Calculated properties

- C20H14N2O8 (#2), V_{N}, host decomposition products as atomic reservoirs: r2SCAN+rVV10 with HSE06 band edges (remark: further charges may be stable) defect formation energy at mid-gap 1.92 eV
- 2H delafossite CuInO2, Sn_{In}: HSE06 hybrid DFT (0/+1) CTL above the VBM 1.58 eV, (0/+1) CTL below the CBM 0.10 eV
- Cs3Pr2PmS6 (#12), N_{S}, 8j site at (0.23, 0.34, 0.69): HSE06 hybrid DFT (remark: 4f levels left out) (+1/+2) CTL above the VBM 1.08 eV, (+1/+2) CTL below the CBM 1.92 eV, (-1/+1) CTL above the VBM 1.22 eV, (-1/+1) CTL below the CBM 1.78 eV
- InTaO4 (010) (#30), O-terminated, with O beneath: r2SCAN meta-GGA surface formation energy 1.77 J/m2